Computed values

When Bi₂Ca (#63) is calculated with r2SCAN+rVV10, the magnetic moment per atom is 0.00 μB per atom.